Compound & Case & Functional & Remark & Result \\
\hline
aqueous Si-N acid hydrolysis of Si(NH2)(OH)2-NHSiH3 (SiN cluster model) with H3O⁺ & 3 further explicit waters, etchant at 1 mol/L, associative path & ωB97M-V/C-PCM//B3LYP-D4 & this method missed its lab check & reactant-complex free energy at 25 °C, referenced to the free reactants -20.2 kJ mol⁻¹; Gibbs free energy of the first transition state (Si-O bond formation) relative to the separated reactants at 25 °C -4.5 kJ mol⁻¹; ΔG for forming the first intermediate, an adduct, from the separate reactants at 25 °C -11.0 kJ mol⁻¹; ΔG(IM2) relative to isolated reactants (adduct, T = 25 °C) 9.0 kJ mol⁻¹; free energy of the third activated complex (H transfer) relative to the sum of the individual reactant free energies at 25 °C 4.6 kJ mol⁻¹; ΔG(INT3, adduct) vs. separated reactants at 25 °C -43.6 kJ mol⁻¹ \\
the aqueous cleavage of the Si-O bond of Si(OH)3-OGe(OH)3 (a cluster model of SiGe's oxide) by water & 3 further explicit waters, in pure water, associative path & ωB97M-V/SMD//B3LYP-D4 & this method missed its lab check & reactant-complex free energy at 25 °C, referenced to the free reactants 1.6 kJ mol⁻¹; ΔG for forming the first intermediate, an adduct, from the separate reactants at 25 °C 51.1 kJ mol⁻¹; Gibbs energy ΔG at 25 °C of transition state 2 (2 hydrogen transfers) referenced to infinitely separated reactants 79.6 kJ mol⁻¹; ΔG(IM2) relative to isolated reactants (adduct, T = 25 °C) 69.8 kJ mol⁻¹; ΔG(INT3, adduct) vs. separated reactants at 25 °C 59.1 kJ mol⁻¹; relative Gibbs energy of the post-reaction complex (25 °C, separated reactants as zero) 13.6 kJ mol⁻¹ \\
the aqueous cleavage of the Si-O bond of Si(OH)3-OTi(OH)3 (a cluster model of a silicate of Ti) by OH⁻ & 3 further explicit waters, etchant at 1 mol/L, associative path & r²SCAN-D4/SMD//B3LYP-D4 & this method missed its lab check; includes the metal's uptake of water; the metal may hold too few waters; forms with a further bridge, which can be much lower, were left out & reactant-complex free energy at 25 °C, referenced to the free reactants -60.2 kJ mol⁻¹; Gibbs free energy of the first transition state (Si-O bond formation and 2 H transfers) relative to the separated reactants at 25 °C 12.8 kJ mol⁻¹; relative Gibbs energy of the intermediate adduct (25 °C, separated reactants taken as zero) -6.9 kJ mol⁻¹; ΔG of TS2 vs. separated reactants (Si–O cleavage, 25 °C) 5.5 kJ mol⁻¹; relative Gibbs energy of the post-reaction complex (25 °C, separated reactants as zero) -37.2 kJ mol⁻¹ \\
the aqueous cleavage of the Si-H bond of SiH2(GeH3)-H (a cluster model of SiGe) by HF2⁻ & 3 further explicit waters, etchant at 1 mol/L, associative path & ωB97M-V/SMD//B3LYP-D4 & this method missed its lab check & reactant-complex free energy at 25 °C, referenced to the free reactants 29.9 kJ mol⁻¹; Gibbs free energy of the first transition state (Si-F bond formation) relative to the separated reactants at 25 °C 62.3 kJ mol⁻¹; relative Gibbs energy of the intermediate adduct (25 °C, separated reactants taken as zero) 54.7 kJ mol⁻¹; free energy of the second transition state (Si–H bond breaking and hydrogen transfer) with respect to the isolated reactants at 25 °C 73.1 kJ mol⁻¹; relative Gibbs energy of the post-reaction complex (25 °C, separated reactants as zero) -53.7 kJ mol⁻¹ \\
Zr–O bond cleavage in Zr(OH)2F-OZr(OH)3 (a cluster model of ZrO2) by HF together with H3O⁺ in aqueous solution & 3 further explicit waters, etchant at 1 mol/L, its parts already together, a path on which the metal first binds the new group & PBE0-D3(BJ)/SMD//B3LYP-D4 & this method missed its lab check; includes the metal's uptake of water; the metal may hold too few waters; forms with a further bridge, which can be much lower, were left out & reactant-complex free energy at 25 °C, referenced to the free reactants -86.2 kJ mol⁻¹; Gibbs free energy of the first transition state (Zr-F bond formation) relative to the separated reactants at 25 °C -69.4 kJ mol⁻¹; Gibbs free energy of the first intermediate (bond intact, new non-water ligand on the metal) relative to the separated reactants at 25 °C -135.0 kJ mol⁻¹; Gibbs energy ΔG at 25 °C of transition state 2 (2 hydrogen transfers) referenced to infinitely separated reactants -95.4 kJ mol⁻¹; G(INT2) − G(separated reactants) at 25 °C (bond intact, new non-aqua ligand on the metal) -145.8 kJ mol⁻¹; ΔG(separated reactants → Int3, 25 °C) with the bond unbroken and a new metal-bound group other than H₂O -94.3 kJ mol⁻¹ \\
breaking of the Si-O bond in a cluster model of SiO2, Si(OH)F2-OSiH3, on reaction with H2F3⁻ in the aqueous phase & 3 further explicit waters, etchant at 1 mol/L, associative path & r²SCAN-D4/SMD//B3LYP-D4 & this method missed its lab check & reactant-complex free energy at 25 °C, referenced to the free reactants 11.7 kJ mol⁻¹; Gibbs free energy of the first transition state (Si-F bond formation and 2 H transfers) relative to the separated reactants at 25 °C 15.6 kJ mol⁻¹; ΔG for forming the first intermediate, an adduct, from the separate reactants at 25 °C -7.9 kJ mol⁻¹; Gibbs energy ΔG of transition state 2 (transfer of hydrogen) relative to the infinitely separated reactants at 25 °C -6.3 kJ mol⁻¹; ΔG(IM2) relative to isolated reactants (adduct, T = 25 °C) -3.5 kJ mol⁻¹; G(TS3) − ΣG(isolated reactants) for Si–F bond making with H transfer at 25 °C 8.8 kJ mol⁻¹ \\
breaking of the Ge-Si bond in a cluster model of SiGe, GeH2(SiH3)-SiH3, on reaction with OH⁻ in the aqueous phase & 3 further explicit waters, etchant at 1 mol/L, direct path with no adduct & ωB97M-V/SMD//B3LYP-D4 & this method missed its lab check & reactant-complex free energy at 25 °C, referenced to the free reactants 34.0 kJ mol⁻¹; G(intermediate) − G(separated reactants) at 25 °C (bond broken, new group on the center) 106.9 kJ mol⁻¹; Gibbs energy ΔG of transition state 2 (transfer of hydrogen) relative to the infinitely separated reactants at 25 °C 121.0 kJ mol⁻¹; relative Gibbs energy of the post-reaction complex (25 °C, separated reactants as zero) 27.4 kJ mol⁻¹ \\
Si–N bond cleavage in Si(OH)3-N(CH3)2 (a cluster model of SiCN) by HF together with H3O⁺ in aqueous solution & 3 further explicit waters, etchant at 1 mol/L, its parts already together, associative path & LC-ωPBE-D3(BJ)/SMD//B3LYP-D4 & this method missed its lab check & reactant-complex free energy at 25 °C, referenced to the free reactants -39.0 kJ mol⁻¹; G_rel of the Si–F bond-forming, H-transfer transition state TS1 (25 °C, zero at separated reactants) -15.8 kJ mol⁻¹; relative Gibbs energy of the intermediate adduct (25 °C, separated reactants taken as zero) -70.3 kJ mol⁻¹; free-energy change from the separated reactants to the second transition state (Si–N bond scission accompanied by hydrogen transfer) at 25 °C -29.5 kJ mol⁻¹; relative Gibbs energy of the post-reaction complex (25 °C, separated reactants as zero) -124.9 kJ mol⁻¹ \\
the aqueous cleavage of the Ta-O bond of TaO(OH)2-OTaO(OH)2 (a cluster model of Ta2O5) by OH⁻ & 3 further explicit waters, etchant at 1 mol/L, hydrolysis & ωB97M-V/SMD//B3LYP-D4 & this method missed its lab check; includes the metal's uptake of water; the metal may hold too few waters; forms with a further bridge, which can be much lower, were left out & reactant-complex free energy at 25 °C, referenced to the free reactants -122.7 kJ mol⁻¹; Gibbs energy of activation Δ‡G from separated reactants (tantalum–oxygen bond cleavage, T = 25 °C) -46.4 kJ mol⁻¹; relative Gibbs energy of the post-reaction complex (25 °C, separated reactants as zero) -62.4 kJ mol⁻¹ \\
the aqueous cleavage of the Si-O bond of Si(CH3)3-OSi(OH)3 (a cluster model of a silylated oxide or low-k film) by F⁻ & 3 further explicit waters, etchant at 1 mol/L, associative path & LC-ωPBE-D3(BJ)/SMD//B3LYP-D4 & this method missed its lab check & reactant-complex free energy at 25 °C, referenced to the free reactants 22.4 kJ mol⁻¹; Gibbs free energy of the first transition state (Si-F bond formation) relative to the separated reactants at 25 °C 101.1 kJ mol⁻¹; relative Gibbs energy of the intermediate adduct (25 °C, separated reactants taken as zero) 89.0 kJ mol⁻¹; ΔG of TS2 vs. separated reactants (Si–O cleavage, 25 °C) 93.4 kJ mol⁻¹; relative Gibbs energy of the post-reaction complex (25 °C, separated reactants as zero) 63.4 kJ mol⁻¹ \\
Si–O bond rupture in the SiF3-OSi(NH2)3 cluster model of silicon oxynitride on reaction with H2O in aqueous medium & 3 further explicit waters, in pure water, associative path & ωB97M-V/C-PCM//B3LYP-D4 & this method missed its lab check & reactant-complex free energy at 25 °C, referenced to the free reactants 29.3 kJ mol⁻¹; Gibbs free energy of the first transition state (Si-O bond formation) relative to the separated reactants at 25 °C 26.1 kJ mol⁻¹; ΔG for forming the first intermediate, an adduct, from the separate reactants at 25 °C 12.0 kJ mol⁻¹; Gibbs energy ΔG at 25 °C of transition state 2 (2 hydrogen transfers) referenced to infinitely separated reactants 22.1 kJ mol⁻¹; ΔG(IM2) relative to isolated reactants (adduct, T = 25 °C) -20.1 kJ mol⁻¹; free energy of the third activated complex (H transfer) relative to the sum of the individual reactant free energies at 25 °C 35.6 kJ mol⁻¹ \\
cleavage of the Si–N bond of the silicon nitride cluster model Si(NH2)3-NHSiH3 by H3PO4 in aqueous solution & 3 further explicit waters, etchant at 1 mol/L, associative path & LC-ωPBE-D3(BJ)/SMD//B3LYP-D4 & this method missed its lab check & reactant-complex free energy at 25 °C, referenced to the free reactants -16.5 kJ mol⁻¹; Gibbs free energy of the first transition state (Si-O bond formation) relative to the separated reactants at 25 °C 4.6 kJ mol⁻¹; ΔG for forming the first intermediate, an adduct, from the separate reactants at 25 °C -43.9 kJ mol⁻¹; Gibbs energy ΔG at 25 °C of transition state 2 (2 hydrogen transfers) referenced to infinitely separated reactants -28.7 kJ mol⁻¹; ΔG(IM2) relative to isolated reactants (adduct, T = 25 °C) -75.2 kJ mol⁻¹; ΔG‡ of TS3 (step with 2 H transfers) with respect to the separated reactants at 25 °C -27.5 kJ mol⁻¹ \\
HF2⁻-induced Si–O scission of Si(NH2)(OH)2-OSiH3 (SiON cluster model) in water & 3 further explicit waters, etchant at 1 mol/L, associative path & DLPNO-CCSD(T)/CBS//B3LYP-D4 plus ωB97M-V/SMD solvation & this method missed its lab check & reactant-complex free energy at 25 °C, referenced to the free reactants 17.8 kJ mol⁻¹; Gibbs free energy of the first transition state (Si-F bond formation) relative to the separated reactants at 25 °C 44.0 kJ mol⁻¹; ΔG for forming the first intermediate, an adduct, from the separate reactants at 25 °C -27.9 kJ mol⁻¹; Gibbs free energy change ΔG on going from the separated reactants to the second TS (Si–F bond formation) at 25 °C 24.1 kJ mol⁻¹; ΔG(IM2) relative to isolated reactants (adduct, T = 25 °C) -23.6 kJ mol⁻¹; ΔG(TS3, Si–O cleavage) vs. separated reactants at 25 °C 34.5 kJ mol⁻¹ \\
aqueous-phase scission of the Si-C linkage by HF2⁻ in the SiF3-CH3 cluster representing an organosilicate low-κ dielectric & no further explicit waters, etchant at 1 mol/L, associative path & ωB97M-V/SMD//B3LYP-D4 & this method missed its lab check; with so few waters the separated reactants lie too high, so the etchant seems too reactive & reactant-complex free energy at 25 °C, referenced to the free reactants 27.2 kJ mol⁻¹; relative Gibbs energy of the intermediate adduct (25 °C, separated reactants taken as zero) -10.0 kJ mol⁻¹; Gibbs energy of the second transition state relative to the separated reactants (Si-F forms, Si-C breaks and H transfer, 25 °C) 104.1 kJ/mol; relative Gibbs energy of the post-reaction complex (25 °C, separated reactants as zero) -132.6 kJ mol⁻¹ \\
aqueous reaction Si(NH2)F2-NH2 + F⁻ (Si–N cleavage, SiN_x cluster model) & 3 further explicit waters, etchant at 1 mol/L, associative path & ωB97M-V/SMD//B3LYP-D4 & this method missed its lab check & reactant-complex free energy at 25 °C, referenced to the free reactants 42.4 kJ mol⁻¹; Gibbs free energy of the first transition state (Si-O bond formation) relative to the separated reactants at 25 °C 43.7 kJ mol⁻¹; ΔG for forming the first intermediate, an adduct, from the separate reactants at 25 °C 37.2 kJ mol⁻¹; Gibbs energy ΔG at 25 °C of transition state 2 (2 hydrogen transfers) referenced to infinitely separated reactants 53.1 kJ mol⁻¹; ΔG(IM2) relative to isolated reactants (adduct, T = 25 °C) 29.5 kJ mol⁻¹; ΔG(INT3, adduct) vs. separated reactants at 25 °C -10.1 kJ mol⁻¹ \\
the aqueous cleavage of the Si-C bond of Si(OH)F2-CH2SiH3 (a cluster model of SiC or SiCO) by HF2⁻ & 3 further explicit waters, etchant at 1 mol/L, associative path & r²SCAN-D4/SMD//B3LYP-D4 & this method missed its lab check & reactant-complex free energy at 25 °C, referenced to the free reactants 7.7 kJ mol⁻¹; Gibbs energy of the first transition state relative to the separated reactants (Si-F forms and Si-O forms, 25 °C) 78.4 kJ/mol; ΔG for forming the first intermediate, an adduct, from the separate reactants at 25 °C 34.9 kJ mol⁻¹; free-energy change from the separated reactants to the second transition state (Si–O bond scission accompanied by hydrogen transfer) at 25 °C 75.9 kJ mol⁻¹; ΔG(IM2) relative to isolated reactants (adduct, T = 25 °C) 16.1 kJ mol⁻¹; free energy of the Si–F bond-forming transition state TS3 relative to the isolated reactants at 25 °C 54.3 kJ mol⁻¹ \\
Si-O bond breaking by F⁻(aq) in a cluster model of hydrogen silsesquioxane (SiH2(OSiH3)-OSiH3) & 3 further explicit waters, etchant at 1 mol/L, associative path & DLPNO-CCSD(T)/CBS//B3LYP-D4 plus ωB97M-V/SMD solvation & this method missed its lab check & reactant-complex free energy at 25 °C, referenced to the free reactants 48.3 kJ mol⁻¹; relative Gibbs energy of the intermediate adduct (25 °C, separated reactants taken as zero) 27.6 kJ mol⁻¹; relative Gibbs energy of the post-reaction complex (25 °C, separated reactants as zero) 41.6 kJ mol⁻¹ \\
the aqueous cleavage of the Si-O bond of Si(OH)2F-OSiH3 (a cluster model of SiO2) by water (helped by NH3) & 3 further explicit waters, etchant at 1 mol/L, associative path & ωB97M-V/SMD//B3LYP-D4 & this method missed its lab check & reactant-complex free energy at 25 °C, referenced to the free reactants 11.0 kJ mol⁻¹; G_rel of the Si–O bond-forming, H-transfer transition state TS1 (25 °C, zero at separated reactants) 38.9 kJ mol⁻¹; relative Gibbs energy of the intermediate adduct (25 °C, separated reactants taken as zero) 6.4 kJ mol⁻¹; ΔG of TS2 vs. separated reactants (Si–O cleavage, 25 °C) 45.1 kJ mol⁻¹; relative Gibbs energy of the post-reaction complex (25 °C, separated reactants as zero) 18.8 kJ mol⁻¹ \\
Ge–O scission in Ge(OH)3-OH(aq) by F⁻(aq) & 3 further explicit waters, etchant at 1 mol/L, associative path & LC-ωPBE-D3(BJ)/SMD//B3LYP-D4 & this method missed its lab check & reactant-complex free energy at 25 °C, referenced to the free reactants 22.1 kJ mol⁻¹; Gibbs free energy of the first transition state (Ge-F bond formation) relative to the separated reactants at 25 °C 34.7 kJ mol⁻¹; ΔG for forming the first intermediate, an adduct, from the separate reactants at 25 °C 20.5 kJ mol⁻¹; ΔG(IM2) relative to isolated reactants (adduct, T = 25 °C) 76.5 kJ mol⁻¹; ΔG‡ for Ge-O cleavage with H transfer via TS3 measured from the separated reactants at 25 °C 77.5 kJ mol⁻¹; relative Gibbs energy of the post-reaction complex (25 °C, separated reactants as zero) 20.0 kJ mol⁻¹ \\
breaking of the Ge-Sn bond in a cluster model of GeSn, GeH3-SnH3, on reaction with OH⁻ in the aqueous phase & 3 further explicit waters, etchant at 1 mol/L, direct path with no adduct & r²SCAN-D4/SMD//B3LYP-D4 & this method missed its lab check & reactant-complex free energy at 25 °C, referenced to the free reactants 30.2 kJ mol⁻¹; Gibbs free energy of the first transition state (Ge-O bond formation and Ge-Sn bond cleavage) relative to the separated reactants at 25 °C 67.5 kJ mol⁻¹; G(intermediate) − G(separated reactants) at 25 °C (bond broken, new group on the center) 50.8 kJ mol⁻¹; Gibbs energy ΔG of transition state 2 (transfer of hydrogen) relative to the infinitely separated reactants at 25 °C 88.9 kJ mol⁻¹; relative Gibbs energy of the post-reaction complex (25 °C, separated reactants as zero) 44.1 kJ mol⁻¹ \\
aqueous HF2⁻ etch step that breaks the Si-O bond of SiF3-OB(OH)3⁻ (borosilicate glass model cluster) & 3 further explicit waters, etchant at 1 mol/L, associative path & ωB97M-V/C-PCM//B3LYP-D4 & this method missed its lab check; continuum solvation is poor at so high a charge & reactant-complex free energy at 25 °C, referenced to the free reactants 32.0 kJ mol⁻¹; Gibbs free energy of the first transition state (Si-F bond formation) relative to the separated reactants at 25 °C 37.4 kJ mol⁻¹; ΔG for forming the first intermediate, an adduct, from the separate reactants at 25 °C -3.1 kJ mol⁻¹; free energy of the second transition state (Si–O bond formation and hydrogen transfer) with respect to the isolated reactants at 25 °C 15.8 kJ mol⁻¹; ΔG(IM2) relative to isolated reactants (adduct, T = 25 °C) -6.8 kJ mol⁻¹; free energy of the third activated complex (H transfer) relative to the sum of the individual reactant free energies at 25 °C -4.8 kJ mol⁻¹ \\
the aqueous cleavage of the Si-H bond of SiH(SiH3)2-H (a cluster model of silicon) by water & 2 further explicit waters, in pure water, direct path with no adduct & DLPNO-CCSD(T)/CBS//B3LYP-D4 plus ωB97M-V/SMD solvation & this method missed its lab check & reactant-complex free energy at 25 °C, referenced to the free reactants 28.7 kJ mol⁻¹; activation free energy ΔG‡ for Si–H scission with Si–O bond formation and 3 H transfers at 25 °C (referenced to infinitely separated reactants) 159.7 kJ mol⁻¹; relative Gibbs energy of the post-reaction complex (25 °C, separated reactants as zero) -22.7 kJ mol⁻¹ \\
aqueous reaction GeH3-OH + HCl (Ge-O bond cleavage) & 3 further explicit waters, etchant at 1 mol/L, its parts already together, associative path & LC-ωPBE-D3(BJ)/SMD//B3LYP-D4 & this method missed its lab check & reactant-complex free energy at 25 °C, referenced to the free reactants 8.8 kJ mol⁻¹; Gibbs free energy of the first transition state (Ge-Cl bond formation and 2 H transfers) relative to the separated reactants at 25 °C 26.4 kJ mol⁻¹; relative Gibbs energy of the intermediate adduct (25 °C, separated reactants taken as zero) 0.3 kJ mol⁻¹; relative Gibbs energy of the post-reaction complex (25 °C, separated reactants as zero) -2.1 kJ mol⁻¹ \\
the aqueous cleavage of the B-O bond of B(OH)2-OB(OH)2 (a cluster model of B2O3) by water (helped by H3PO4) & 3 further explicit waters, etchant at 1 mol/L, associative path & PBE0-D3(BJ)/SMD//B3LYP-D4 & this method missed its lab check & reactant-complex free energy at 25 °C, referenced to the free reactants 13.3 kJ mol⁻¹; Gibbs free energy of the first transition state (B-O bond formation) relative to the separated reactants at 25 °C 44.2 kJ mol⁻¹; relative Gibbs energy of the intermediate adduct (25 °C, separated reactants taken as zero) 31.6 kJ mol⁻¹; ΔG_TS2 (B-O breaking + 2 H transfers, T = 25 °C, relative to the free reactants) 35.1 kJ mol⁻¹; relative Gibbs energy of the post-reaction complex (25 °C, separated reactants as zero) 6.8 kJ mol⁻¹ \\
breaking of the Ge-O bond in a cluster model of GeO2, Ge(OH)3-OGe(OH)3, on reaction with Cl⁻ in the aqueous phase & 3 further explicit waters, etchant at 1 mol/L, associative path & ωB97M-V/C-PCM//B3LYP-D4 & this method missed its lab check & reactant-complex free energy at 25 °C, referenced to the free reactants -1.4 kJ mol⁻¹; Gibbs free energy of the first transition state (Ge-Cl bond formation) relative to the separated reactants at 25 °C 14.6 kJ mol⁻¹; relative Gibbs energy of the intermediate adduct (25 °C, separated reactants taken as zero) 9.0 kJ mol⁻¹; ΔG of TS2 vs. separated reactants (Ge–O cleavage, 25 °C) 72.2 kJ mol⁻¹; relative Gibbs energy of the post-reaction complex (25 °C, separated reactants as zero) 15.5 kJ mol⁻¹ \\
cleavage of the Si–Si bond in the Si cluster model Si(OH)3-SiH3 by HF in water & no further explicit waters, etchant at 1 mol/L, direct path with no adduct & r²SCAN-D4/SMD//B3LYP-D4 & this method missed its lab check & reactant-complex free energy at 25 °C, referenced to the free reactants 2.9 kJ mol⁻¹; Gibbs energy of the transition state relative to the separated reactants (Si-F forms, Si-Si breaks and H transfer, 25 °C) 140.4 kJ/mol; relative Gibbs energy of the post-reaction complex (25 °C, separated reactants as zero) -135.7 kJ mol⁻¹ \\
the aqueous oxidation of the Si-Si bond of SiH-Si across the dimer of a nine-atom cage cut from Si(100) and capped with H (a cluster model of silicon) by peracetic acid & 3 further explicit waters, etchant at 1 mol/L, one-step oxidation & LC-ωPBE-D3(BJ)/SMD//B3LYP-D4 & this method missed its lab check & reactant-complex free energy at 25 °C, referenced to the free reactants 20.8 kJ mol⁻¹; Gibbs energy of the transition state relative to the separated reactants (2 Si-O bonds form, Si-Si breaks, O-O breaks and 4 H transfers, 25 °C) 129.5 kJ/mol; relative Gibbs energy of the post-reaction complex (25 °C, separated reactants as zero) -451.0 kJ mol⁻¹ \\
HF attack on a Ge(OH)2F-OGe(OH)3 cluster representing GeO2 with Ge–O bond rupture in aqueous medium & 3 further explicit waters, etchant at 1 mol/L, associative path & PBE0-D3(BJ)/SMD//B3LYP-D4 & this method missed its lab check & reactant-complex free energy at 25 °C, referenced to the free reactants 5.1 kJ mol⁻¹; G_rel of the Ge–F bond-forming, H-transfer transition state TS1 (25 °C, zero at separated reactants) 16.3 kJ mol⁻¹; ΔG for forming the first intermediate, an adduct, from the separate reactants at 25 °C 0.4 kJ mol⁻¹; ΔG(IM2) relative to isolated reactants (adduct, T = 25 °C) 0.3 kJ mol⁻¹; free energy of the Ge–O bond-forming transition state TS3 relative to the isolated reactants at 25 °C 23.7 kJ mol⁻¹; ΔG(INT3, adduct) vs. separated reactants at 25 °C 6.3 kJ mol⁻¹ \\
aqueous cleavage of the Hf-O bond of Hf(OH)3-OY(OH)2(H2O) (a cluster model of doped or mixed HfO2) by HCl & 3 further explicit waters, etchant at 1 mol/L, its parts already together, a path on which the metal first binds the new group & LC-ωPBE-D3(BJ)/SMD//B3LYP-D4 & this method missed its lab check; includes the metal's uptake of water; the metal may hold too few waters; forms with a further bridge, which can be much lower, were left out & reactant-complex free energy at 25 °C, referenced to the free reactants -147.4 kJ mol⁻¹; Gibbs free energy of the first transition state (Hf-Cl bond formation) relative to the separated reactants at 25 °C -131.8 kJ mol⁻¹; ΔG(separated reactants → intermediate) at 25 °C, with the bond still intact and a new ligand other than water on the metal -161.2 kJ mol⁻¹; ΔG of TS2 vs. separated reactants (Hf–O cleavage, 25 °C) -85.5 kJ mol⁻¹; relative Gibbs energy of the post-reaction complex (25 °C, separated reactants as zero) -99.7 kJ mol⁻¹ \\
the aqueous cleavage of the Ge-Si bond of Ge(SiH3)(OH)2-SiH3 (a cluster model of SiGe) by NH3 & 3 further explicit waters, etchant at 1 mol/L, direct path with no adduct & r²SCAN-D4/SMD//B3LYP-D4 & this method missed its lab check & reactant-complex free energy at 25 °C, referenced to the free reactants 13.8 kJ mol⁻¹; G(intermediate) − G(separated reactants) at 25 °C (bond broken, new group on the center) 132.3 kJ mol⁻¹; Gibbs energy ΔG of transition state 2 (transfer of hydrogen) relative to the infinitely separated reactants at 25 °C 124.7 kJ mol⁻¹; relative Gibbs energy of the post-reaction complex (25 °C, separated reactants as zero) 21.4 kJ mol⁻¹ \\
Mo–O bond cleavage in MoO2(OH)-OMoO2OH (a cluster model of MoO3) by HF together with H3O⁺ in aqueous solution & 3 further explicit waters, etchant at 1 mol/L, its parts already together, a path on which the metal first binds the new group & ωB97M-V/SMD//B3LYP-D4 & this method missed its lab check; includes the metal's uptake of water; the metal may hold too few waters; forms with a further bridge, which can be much lower, were left out & reactant-complex free energy at 25 °C, referenced to the free reactants 37.2 kJ mol⁻¹; Gibbs free energy of the first intermediate (bond intact, new non-water ligand on the metal) relative to the separated reactants at 25 °C 3.2 kJ mol⁻¹; Gibbs energy ΔG of transition state 2 (transfer of hydrogen) relative to the infinitely separated reactants at 25 °C 6.5 kJ mol⁻¹; G(INT2) − G(separated reactants) at 25 °C (bond intact, new non-aqua ligand on the metal) 6.3 kJ mol⁻¹; relative Gibbs energy of the post-reaction complex (25 °C, separated reactants as zero) 34.9 kJ mol⁻¹ \\
aqueous cleavage of the Si-N bond of SiF3-NHSiH3 (a cluster model of silicon nitride) by acetic acid & 3 further explicit waters, etchant at 1 mol/L, associative path & PBE0-D3(BJ)/SMD//B3LYP-D4 & this method missed its lab check & reactant-complex free energy at 25 °C, referenced to the free reactants 22.5 kJ mol⁻¹; ΔG for forming the first intermediate, an adduct, from the separate reactants at 25 °C 12.4 kJ mol⁻¹; ΔG(IM2) relative to isolated reactants (adduct, T = 25 °C) 15.5 kJ mol⁻¹; ΔG(INT3, adduct) vs. separated reactants at 25 °C -10.5 kJ mol⁻¹; ΔG(TS4) vs. separated reactants (Si-O formation, 25 °C) 18.1 kJ mol⁻¹; Gibbs free energy of the fourth intermediate (adduct) relative to the separated reactants at 25 °C 0.9 kJ mol⁻¹ \\